DFT results

1. huanzalaite (magnesium tungstate), Na_Mg center, substitution level 1/4: r2SCAN+rVV10 energy of substitution 4.75 eV
2. Sc2SeS (P6_3/mmc, #194), Cl_Se center, substitution level 1/8: r2SCAN energy of substitution 0.87 eV
3. LiLa2CuO2S2 (P-4m2), Cd substituting for Cu, 1 in 4: SCAN (remark: doubtful: it includes the strain energy of another functional's geometry) energy of substitution 1.69 eV
4. HfSeTe (P3m1, #156), Bi_Se center (site 1 of 4), substitution level 1/16: rev-vdW-DF2 (remark: doubtful: it includes the strain energy of another functional's geometry) energy of substitution 2.70 eV
5. normal spinel magnesium aluminate, Ge_Al center, substitution level 1/16: PBEsol energy of substitution 5.77 eV
6. Pt2Si3 (P6_3/mmc, #194), Pb_Pt center, substitution level 1/12: r2SCAN+SOC energy of substitution 4.27 eV
7. CuInSiTe4 (I-4, #82), S_Te center, substitution level 1/20: PBEsol energy of substitution -0.63 eV
8. Cd3HgZn2S6 (P3m1), In substituting for Cd (site 1 of 3), 1 in 12: TM (remark: doubtful: it includes the strain energy of another functional's geometry) energy of substitution 0.82 eV
9. Zr3SnN (Cmcm, #63), C_N center, substitution level 1/6: MACE-MPA-0 (machine-learned potential) energy of substitution 1.55 eV
10. Cd2ZnS3 (P6_3mc, #186), Al_Zn center, substitution level 1/6: HSE06 (remark: doubtful: it includes the strain energy of another functional's geometry) energy of substitution 0.82 eV
11. TiCuAl4 (I4/mmm), Li substituting for Cu, 1 in 4: PET-OMat-S (machine-learned potential) energy of substitution 0.36 eV
12. wurtzite-stannite copper zinc germanium sulfide (Pmn2_1, #31), Sn_Ge center, substitution level 1/4: HSE06 (remark: doubtful: it includes the strain energy of another functional's geometry) energy of substitution 0.09 eV
13. Ba2Cd2Sb3 (C2/m, #12), In_Cd center (site 1 of 2), substitution level 1/8: HSE06 (remark: doubtful: it includes the strain energy of another functional's geometry) energy of substitution 0.53 eV
14. L12 Ag3In, Ni_Ag center, substitution level 1/24: LDA (remark: doubtful: it includes the strain energy of another functional's geometry) energy of substitution 0.55 eV
15. ZrTiPt2Si2 (P-4m2, #115), Ge_Si center (site 2 of 2), substitution level 1/8: HSE06 energy of substitution 0.05 eV
16. InAl5N3P3 (P3m1), Ge substituting for P (next to 3 Al and 1 In), 1 in 12: PBEsol (remark: doubtful) energy of substitution 1.67 eV
17. cadmium oxalate (CdC2O4) (P2_1/c, #14), P_C center, substitution level 1/8: PET-OMat-S+D3(BJ) (machine-learned potential) energy of substitution -0.55 eV
18. delta-tungsten mononitride (P-6m2, #187), Cd_W center, substitution level 1/18: r2SCAN+SOC energy of substitution 0.37 eV
19. Sr3Fe2CoO9 (P-3m1, #164), Ca_Sr center (site 2 of 2), substitution level 1/9: HSE06 (remark: doubtful: it includes the strain energy of another functional's geometry) energy of substitution 0.06 eV
20. La4SbSe3 (Pmmm, #47), Cl_Se center (site 2 of 2), substitution level 1/12: PET-MAD-S 1.6 (machine-learned potential) energy of substitution 0.87 eV
21. Ba2LaRuO6 (P-1, #2), Si_Ru center, substitution level 1/4: r2SCAN (remark: not the ground state) energy of substitution -3.01 eV
22. InAl3P2As2 (P3m1, #156), S_P center (next to 1 Al and 3 In), substitution level 1/18: r2SCAN energy of substitution 0.32 eV
23. ScHfN2 (P6_3/mmc, #194), C_N center, substitution level 1/16: TM (remark: doubtful: it includes the strain energy of another functional's geometry) energy of substitution 2.12 eV
24. Ti4C3N (Pm-3m), S substituting for N, 1 in 4: SCAN (remark: doubtful: it includes the strain energy of another functional's geometry) energy of substitution 2.33 eV
25. SrHfB2C2 (P-3m1, #164), O_C center, substitution level 1/8: MACE-MPA-0 (machine-learned potential) energy of substitution -0.79 eV
26. ScAlN2 (P3m1), In substituting for Al (site 1 of 2), 1 in 8: r2SCAN+rVV10 (remark: doubtful: it includes the strain energy of another functional's geometry) energy of substitution 2.86 eV
27. CaAu6Ge2 (P4/mmm, #123), Ga_Au center (12-fold site), substitution level 1/24: PBEsol energy of substitution -0.44 eV
28. SrZn3 (C2/m, #12), Al_Zn center (site 3 of 3), substitution level 1/27: r2SCAN+D3(BJ) energy of substitution -0.18 eV
29. TaVO5 (Pnma, #62), Pd_V center, substitution level 1/4: r2SCAN+rVV10 (remark: doubtful: it includes the strain energy of another functional's geometry) energy of substitution 11.57 eV
30. KGaSb4 (Pnma), Al substituting for Ga, 1 in 8: PBEsol energy of substitution 0.05 eV
31. Ca3PdZn8 (C2/m, #12), Cd_Ca center (16-fold site), substitution level 1/9: r2SCAN+SOC (remark: doubtful: it includes the strain energy of another functional's geometry) energy of substitution 0.48 eV
32. Nb2AlC MAX phase (P63/mmc), Au substituting for Nb, 1 in 16: mBEEF (remark: doubtful: it includes the strain energy of another functional's geometry) energy of substitution 2.84 eV